Simulation summary

compound & symmetry & theory & surface energy [J/m2] \\
\hline
TcCo$_2$In$_4$ (001) surface & #123 & r²SCAN & 1.39 \\